* reactant complex of the gas-phase protolysis Ir(EtCp)(chd) + HCl → Ir(chd)Cl + EtCpH, singlet; EtCpH: 1-ethylcyclopentadiene, chd: 1,3-cyclohexadiene: ωB97X-D3(BJ) H-C distance (bond that the reaction forms) 2.65 Å, H-C Mayer bond order (bond that the reaction forms) 0.00
* gas-phase reaction Al(CH3CH(CH3)O)(CH3)2 + Si(OH)(NH2)3 → Al(CH3CH(CH3)O)(OSi(NH2)3)(CH3) + CH4, second reactant: a molecular model of a silanol on nitride; surface modeled: silicon nitride: ωB97X-D3(BJ) H-C distance (new bond in the second product) 1.10 Å, H-C Mayer bond order (new bond in the second product) 1.00
* transition state of the gas-phase protolysis RhCp(CO)2 + HI → RhI(CO)2 + CpH, singlet PES: ωB97X-D3(BJ) H-C distance (forming bond) 1.34 Å, H-C Mayer bond order (forming bond) 0.47
* reactant complex of the gas-phase reaction HfCp2Cl2 + SiF(OH)(OSiH3)2 → Hf(OSiF(OSiH3)2)CpCl2 + CpH, singlet; second reactant: a molecular model of a silanol beside a fluoride; surface modeled: silica: ωB97X-D3(BJ) H-C distance (bond that the reaction forms) 3.06 Å, H-C Mayer bond order (bond that the reaction forms) 0.00
* the transition state of the gas-phase protolysis MnCp2 + N2H4 → Mn(NH2NH)Cp + CpH, sextet path: ωB97X-D3(BJ) H-C distance (forming bond) 1.26 Å, H-C Mayer bond order (forming bond) 0.65
* transition state of the gas-phase silylation RuCp2 + SiH4 → Ru(SiH3)Cp + CpH, singlet PES, step 2/2: ωB97X-D3(BJ) H-C distance (bond that the reaction forms) 1.60 Å, H-C Mayer bond order (bond that the reaction forms) 0.36
* product complex of the gas-phase reaction HfCp2Cl2 + SiF(OH)(OSiH3)2 → Hf(OSiF(OSiH3)2)CpCl2 + CpH, singlet; second reactant: a molecular model of a silanol beside a fluoride; surface modeled: silica: ωB97X-D3(BJ) H-C distance (bond that the reaction forms) 1.10 Å, H-C Mayer bond order (bond that the reaction forms) 0.91
* the transition state of the gas-phase protolysis Zn(C2H5)2 + HN(CH3)2 → Zn(N(CH3)2)(C2H5) + C2H6, singlet path: ωB97X-D3(BJ) H-C distance (forming bond) 1.45 Å, H-C Mayer bond order (forming bond) 0.49
* gas-phase reaction between WO2Cl2 and CH4 yielding the addition product W(CH3O)(OH)Cl2: ωB97X-D3(BJ) H-C distance (broken bond, in the product) 4.72 Å, H-C Mayer bond order (broken bond, in the product) 0.00, H-O distance (new bond in the product) 0.97 Å, H-O Mayer bond order (new bond in the product) 0.93, C-O distance (new bond in the product) 1.42 Å, C-O Mayer bond order (new bond in the product) 0.86
* gas-phase reaction Al(CH3)3 + HOSiH2OSiH2OH → Al(OSiH2OSiH2OH)(CH3)2 + CH4, second reactant: a molecular model of a pair of neighbouring silanols; surface modeled: silica: ωB97X-D3(BJ) H-C distance (new bond in the second product) 1.10 Å, H-C Mayer bond order (new bond in the second product) 1.00
* reactant complex of the gas-phase protolysis MoH2Cp2 + HCl → MoH2CpCl + CpH, total electron spin 0: ωB97X-D3(BJ) H-C distance (bond that the reaction forms) 2.73 Å, H-C Mayer bond order (bond that the reaction forms) 0.00
* transition state of the gas-phase reaction Al(CH3CH(CH3)O)(CH3)2 + Si(OH)(OSiH3)3 → Al(OSi(OSiH3)3)(CH3CH(CH3)O)(CH3) + CH4, singlet path; second reactant: a molecular model of a lone silanol; surface modeled: silica: ωB97X-D3(BJ) H-C distance (forming bond) 1.52 Å, H-C Mayer bond order (forming bond) 0.37
* transition state of the gas-phase protolysis Ru(dmpd)2 + HCl → Ru(dmpd)Cl + Hdmpd, singlet path, step 2 of 2; Hdmpd: 2,4-dimethyl-1,3-pentadiene, dmpd: 2,4-dimethylpentadienyl: ωB97X-D3(BJ) H-C distance (bond that the reaction forms) 1.13 Å, H-C Mayer bond order (bond that the reaction forms) 0.83
* complex between the products Rh(CH2CHCH2)2(CH3O) and CH3CHCH2 of the gas-phase Rh(CH2CHCH2)3 + CH3OH protolysis, total electron spin 0: ωB97X-D3(BJ) H-C distance (bond that the reaction forms) 1.10 Å, H-C Mayer bond order (bond that the reaction forms) 0.95
* the transition state of the gas-phase reaction HfCpCl3 + Si(OH)(OSiH3)3 → Hf(OSi(OSiH3)3)Cl3 + CpH, singlet path; second reactant: a molecular model of a lone silanol; surface modeled: silica: ωB97X-D3(BJ) (remark: another of the model's groups binds in the highest saddle, which may lie too low) H-C distance (forming bond) 1.40 Å, H-C Mayer bond order (forming bond) 0.48
* the gas-phase addition RuO4 + HCHO → RuO2(HCOO)(OH): ωB97X-D3(BJ) H-C distance (broken bond, in the product) 3.58 Å, H-C Mayer bond order (broken bond, in the product) 0.00, H-O distance (new bond in the product) 0.97 Å, H-O Mayer bond order (new bond in the product) 0.94, C-O distance (new bond in the product) 1.20 Å, C-O Mayer bond order (new bond in the product) 1.90
* transition state of the gas-phase protolysis IrCp(CO)2 + CH3OH → Ir(CH3O)(CO)2 + CpH, singlet PES: ωB97X-D3(BJ) H-C distance (forming bond) 1.26 Å, H-C Mayer bond order (forming bond) 0.62
* the transition state of the gas-phase reaction Hf(MeCp)2(CH3)2 + HOSiH2OSiH2OH → Hf(OSiH2OSiH2OH)(MeCp)2(CH3) + CH4, singlet path; second reactant: a molecular model of a pair of neighbouring silanols; surface modeled: silica: ωB97X-D3(BJ) H-C distance (forming bond) 1.57 Å, H-C Mayer bond order (forming bond) 0.27
* transition state of the gas-phase reaction Ru(C2H5)Cp(CO)2 + HOSiH2OSiH2OH → Ru(OSiH2OSiH2OH)Cp(CO)2 + C2H6, singlet path, step 2 of 2; second reactant: a molecular model of a pair of neighbouring silanols; surface modeled: silica: ωB97X-D3(BJ) H-C distance (bond that the reaction forms) 1.12 Å, H-C Mayer bond order (bond that the reaction forms) 0.82
* transition state of the gas-phase reaction HfCp2Cl2 + B(OH)(OSiH3)2 → Hf(OB(OSiH3)2)CpCl2 + CpH, singlet path; second reactant: a molecular model of boron's hydroxyl; surface modeled: silica: ωB97X-D3(BJ) H-C distance (forming bond) 1.36 Å, H-C Mayer bond order (forming bond) 0.54
* reactant complex of the gas-phase reaction HfCpCl3 + B(OH)(OSiH3)2 → Hf(OB(OSiH3)2)Cl3 + CpH, singlet; second reactant: a molecular model of boron's hydroxyl; surface modeled: silica: ωB97X-D3(BJ) H-C distance (bond that the reaction forms) 3.65 Å, H-C Mayer bond order (bond that the reaction forms) 0.00
* reactant complex of the gas-phase reaction Ru(EtCp)2 + C6H5OH → Ru(OC6H5)(EtCp) + EtCpH, singlet; second reactant: a molecular model of a phenolic hydroxyl; surface modeled: an oxidised carbon mask, or a resist; EtCpH: 1-ethylcyclopentadiene: ωB97X-D3(BJ) H-C distance (bond that the reaction forms) 2.50 Å, H-C Mayer bond order (bond that the reaction forms) 0.03
* the reactant complex of the gas-phase reaction Ru(EtCp)(dmpd) + Si(OH)4 → Ru(OSi(OH)3)(EtCp) + Hdmpd, singlet; second reactant: a molecular model of a silanol, in a model with no Si-H; surface modeled: silica; Hdmpd: 2,4-dimethyl-1,3-pentadiene, dmpd: 2,4-dimethylpentadienyl: ωB97X-D3(BJ) H-C distance (bond that the reaction forms) 2.36 Å, H-C Mayer bond order (bond that the reaction forms) 0.00
* transition state of the gas-phase protolysis Ru(EtCp)2 + HI → Ru(EtCp)I + EtCpH, singlet path; EtCpH: 1-ethylcyclopentadiene: ωB97X-D3(BJ) H-C distance (forming bond) 1.14 Å, H-C Mayer bond order (forming bond) 0.79